{"formula": "ordered Sc0.5Ga0.25Al0.25N", "sg": "P2/m, no. 10", "xc": "r²SCAN", "cell volume per atom [Å^3/atom]": 10}
{"formula": "InGa2Si", "sg": "Pmmm, no. 47", "xc": "SevenNet-l3i5 (machine-learned potential)", "remark": "doubtful: it relaxed to a cell whose proportions differ from the given one's by over 8%", "cell volume per atom [Å^3/atom]": 21}